DFT results

We ran r²SCAN on VCr₃Mn₄ (space group Pmmm, orthorhombic) and found that its real dielectric function ε1(633 nm) is 6.0 and its ε″(633 nm) is 15. When Cu2Au3 (space group I4/mmm) is calculated with r²SCAN, the real dielectric function ε1(633 nm) is -9.4 and the ε″(633 nm) is 7.1.